| crystal | symmetry | case | theory | remark | result |
|---|---|---|---|---|---|
| β-MoSi2 | P6222 | neutral Mo vacancy, 27-atom cell | mBJ | - | calculated energy separation between the highest filled and lowest empty states 0.000 eV |
| hexagonal ordered AlSe₀.₅S₀.₅ | P6̄m2 | C dopant on an Al site (next to 1 Al and 3 S), site fraction 1/16 | LDA | - | calculated energy separation between the highest filled and lowest empty states 0.000 eV |
| monoclinic hafnium titanium vanadium oxide (HfTi₂VO₈) | P2 | La dopant on a Hf site, site fraction 1/4 | B3LYP | - | calculated energy separation between the highest filled and lowest empty states 0.964 eV; total spin moment per cell 3 μ_B; maximum local spin moment 0.747 μ_B |
| BiSi15 | P1 | far pair | PBEsol | - | calculated energy separation between the highest filled and lowest empty states 0.000 eV |
| kesterite-type copper zinc tin sulphide | - | Cl dopant on a S site, 6.25% Cl doping | PBEsol | - | calculated energy separation between the highest filled and lowest empty states 0.000 eV |
| trigonal ordered GaTe₀.₇₅S₀.₂₅ | P3m1 | P dopant on a S site, site fraction 1/4 | WC | doubtful: the moment doesn't fit the electron count, so bands are partly filled on this k-mesh | calculated energy separation between the highest filled and lowest empty states 0.000 eV |
| SnSi11 | P-4m2 | neutral Sn-on-Si antisite (site 1 of 6), 24-atom cell | GFN1-xTB (tight binding) | - | calculated energy separation between the highest filled and lowest empty states 0.000 eV |
| tetragonal ordered Si₀.₂₅Ge₀.₇₅ | P4̄m2 | As dopant on a Si site, site fraction 1/8 | PBEsol | - | calculated energy separation between the highest filled and lowest empty states 0.000 eV |